Computed values

Formula; Symmetry; Theory; Imaginary part of the interband dielectric function at 3 eV; Imaginary part of the interband dielectric function at 5 eV
SrMg4Ir2; P42/mnm; r²SCAN; 13; 3.0
ZrAuB; Cmcm; r²SCAN; 17; 11